Calculated properties

r2SCAN gives rock salt scandium monoselenide a r2SCAN Fermi-surface spread of the superconducting gap Δk, including any spin-orbit correction of 62 %, a London magnetic penetration depth of the defect-free crystal (r2SCAN plus any SOC correction) of 51 nm, a clean-limit coherence length (r2SCAN, with any SOC correction) of 31 nm and a logarithmic average phonon frequency ω_log in r2SCAN, including any spin-orbit correction of 8.0 meV. r2SCAN predicts that rhombohedral Zr2CN (space group R-3m) has a r2SCAN Fermi-surface spread of the superconducting gap Δk, including any spin-orbit correction of 31 %, a London magnetic penetration depth of the defect-free crystal (r2SCAN plus any SOC correction) of 37 nm, a clean-limit coherence length (r2SCAN, with any SOC correction) of 354 nm, a r2SCAN λ⟨ω²⟩ with spin-orbit correction where applied of 1074 meV² and a logarithmic average phonon frequency ω_log in r2SCAN, including any spin-orbit correction of 38.2 meV. r2SCAN gives orthorhombic TiNb3C4 (space group Cmmm) a r2SCAN Fermi-surface spread of the superconducting gap Δk, including any spin-orbit correction of 33 %, a London magnetic penetration depth of the defect-free crystal of 41 nm, a clean-limit coherence length (r2SCAN, with any SOC correction) of 49 nm, a r2SCAN λ⟨ω²⟩ with spin-orbit correction where applied of 1387 meV² and a logarithmic average phonon frequency ω_log in r2SCAN, including any spin-orbit correction of 30.5 meV. r2SCAN predicts that orthorhombic SrCaZn3 (space group Cmcm) has a r2SCAN Fermi-surface spread of the superconducting gap Δk, including any spin-orbit correction of 53 %, a London magnetic penetration depth of the defect-free crystal (r2SCAN plus any SOC correction) of 53 nm, a clean-limit coherence length (r2SCAN, with any SOC correction) of 572 nm, a r2SCAN λ⟨ω²⟩ with spin-orbit correction where applied of 78 meV² and a logarithmic average phonon frequency ω_log in r2SCAN, including any spin-orbit correction of 10.2 meV. r2SCAN predicts that rock salt titanium nitride has a r2SCAN Fermi-surface spread of the superconducting gap Δk, including any spin-orbit correction of 36 %, a London magnetic penetration depth of the defect-free crystal (r2SCAN plus any SOC correction) of 33 nm, a clean-limit coherence length (r2SCAN, with any SOC correction) of 49 nm, a r2SCAN λ⟨ω²⟩ with spin-orbit correction where applied of 1271 meV² and an electron-phonon-coupling-weighted log-average phonon energy of 33.6 meV. r2SCAN predicts that cubic Al3Ge (space group Pm-3m) has a r2SCAN Fermi-surface spread of the superconducting gap Δk, including any spin-orbit correction of 32 %, a London magnetic penetration depth of the defect-free crystal (r2SCAN plus any SOC correction) of 22 nm, a clean-limit coherence length (r2SCAN, with any SOC correction) of 129 nm, a λ⟨ω²⟩ of 340 meV² and a logarithmic average phonon frequency ω_log in r2SCAN, including any spin-orbit correction of 12.5 meV. r2SCAN predicts that orthorhombic Li3La2Ni2 (space group Cmmm) has a r2SCAN Fermi-surface spread of the superconducting gap Δk, including any spin-orbit correction of 92 %, a London magnetic penetration depth of the defect-free crystal (r2SCAN plus any SOC correction) of 94 nm, a clean-limit coherence length (r2SCAN, with any SOC correction) of 150 nm, a r2SCAN λ⟨ω²⟩ with spin-orbit correction where applied of 107 meV², a logarithmic average phonon frequency ω_log in r2SCAN, including any spin-orbit correction of 8.5 meV and a Bc(0 K) of 18 mT. r2SCAN predicts that monoclinic BaN (space group C2/m) has a r2SCAN Fermi-surface spread of the superconducting gap Δk, including any spin-orbit correction of 78 %, a London magnetic penetration depth of the defect-free crystal (r2SCAN plus any SOC correction) of 84 nm, a clean-limit coherence length (r2SCAN, with any SOC correction) of 372 nm, a r2SCAN λ⟨ω²⟩ with spin-orbit correction where applied of 479 meV² and a logarithmic average phonon frequency ω_log in r2SCAN, including any spin-orbit correction of 12.8 meV. r2SCAN predicts that hexagonal MgZr5In3 (space group P63/mcm) has a r2SCAN Fermi-surface spread of the superconducting gap Δk, including any spin-orbit correction of 75 %, a London magnetic penetration depth of the defect-free crystal (r2SCAN plus any SOC correction) of 75 nm, a clean-limit coherence length (r2SCAN, with any SOC correction) of 254 nm, a r2SCAN λ⟨ω²⟩ with spin-orbit correction where applied of 130 meV², a logarithmic average phonon frequency ω_log in r2SCAN, including any spin-orbit correction of 14.0 meV and a clean-limit depairing current density of 7 MA/cm². r2SCAN predicts that hexagonal Ba2Zn6Ge3 (space group P-62m) has a r2SCAN Fermi-surface spread of the superconducting gap Δk, including any spin-orbit correction of 39 %, a London magnetic penetration depth of the defect-free crystal (r2SCAN plus any SOC correction) of 96 nm, a clean-limit coherence length (r2SCAN, with any SOC correction) of 214 nm, a r2SCAN λ⟨ω²⟩ with spin-orbit correction where applied of 80 meV², a logarithmic average phonon frequency ω_log in r2SCAN, including any spin-orbit correction of 8.7 meV and a Bc(0 K) of 12 mT. r2SCAN gives tetragonal In4AsSe3 (space group I4/mmm) a r2SCAN Fermi-surface spread of the superconducting gap Δk, including any spin-orbit correction of 35 %, a London magnetic penetration depth of the defect-free crystal (r2SCAN plus any SOC correction) of 42 nm, a clean-limit coherence length (r2SCAN, with any SOC correction) of 235 nm, a r2SCAN λ⟨ω²⟩ with spin-orbit correction where applied of 109 meV² and a logarithmic average phonon frequency ω_log in r2SCAN, including any spin-orbit correction of 11.2 meV. r2SCAN gives tetragonal SrNdSi4 (space group I-4m2) a r2SCAN Fermi-surface spread of the superconducting gap Δk, including any spin-orbit correction of 34 %, a London magnetic penetration depth of the defect-free crystal (r2SCAN plus any SOC correction) of 57 nm, a clean-limit coherence length (r2SCAN, with any SOC correction) of 287 nm, a r2SCAN λ⟨ω²⟩ with spin-orbit correction where applied of 341 meV² and a logarithmic average phonon frequency ω_log in r2SCAN, including any spin-orbit correction of 19.5 meV. r2SCAN gives orthorhombic Sc3Ge7 (space group Cmmm) a r2SCAN Fermi-surface spread of the superconducting gap Δk, including any spin-orbit correction of 61 %, a London magnetic penetration depth of the defect-free crystal (r2SCAN plus any SOC correction) of 52 nm, a clean-limit coherence length of 455 nm, a r2SCAN λ⟨ω²⟩ with spin-orbit correction where applied of 169 meV² and a logarithmic average phonon frequency ω_log in r2SCAN, including any spin-orbit correction of 15.0 meV. r2SCAN predicts that cubic ScZr3N4 (space group Pm-3m) has a r2SCAN Fermi-surface spread of the superconducting gap Δk, including any spin-orbit correction of 58 %, a London magnetic penetration depth of the defect-free crystal (r2SCAN plus any SOC correction) of 32 nm, a clean-limit coherence length (r2SCAN, with any SOC correction) of 150 nm, a r2SCAN λ⟨ω²⟩ with spin-orbit correction where applied of 1085 meV² and an electron-phonon-coupling-weighted log-average phonon energy of 34.7 meV. r2SCAN predicts that tetragonal Sc4TiN5 (space group I4/mmm) has a r2SCAN Fermi-surface spread of the superconducting gap Δk, including any spin-orbit correction of 352 %, a London magnetic penetration depth of the defect-free crystal (r2SCAN plus any SOC correction) of 65 nm, a clean-limit coherence length (r2SCAN, with any SOC correction) of 1002 nm, a r2SCAN λ⟨ω²⟩ with spin-orbit correction where applied of 732 meV² and a logarithmic average phonon frequency ω_log in r2SCAN, including any spin-orbit correction of 34.4 meV. r2SCAN gives tetragonal Y2MgCu2 (space group P4/mbm) a r2SCAN Fermi-surface spread of the superconducting gap Δk, including any spin-orbit correction of 46 %, a London magnetic penetration depth of the defect-free crystal (r2SCAN plus any SOC correction) of 63 nm, a clean-limit coherence length (r2SCAN, with any SOC correction) of 88 nm, a λ⟨ω²⟩ of 126 meV² and a logarithmic average phonon frequency ω_log in r2SCAN, including any spin-orbit correction of 10.4 meV. r2SCAN predicts that Sc3GaN2 (space group P63/mmc) has a r2SCAN Fermi-surface spread of the superconducting gap Δk, including any spin-orbit correction of 201 %, a London magnetic penetration depth of the defect-free crystal (r2SCAN plus any SOC correction) of 72 nm, a clean-limit coherence length (r2SCAN, with any SOC correction) of 54 nm, a r2SCAN λ⟨ω²⟩ with spin-orbit correction where applied of 365 meV² and an electron-phonon-coupling-weighted log-average phonon energy of 6.65 meV.